First-principles data

CoIrNi2Si8 (R-3m) / DFT (PBEsol) (remark: doubtful: the cell and its end members may not have kept one structure) / ΔE$_{mix}$ vs. R-3m CoNiSi$_{4}$ and R-3m IrNiSi$_{4}$: 8.333 meV per atom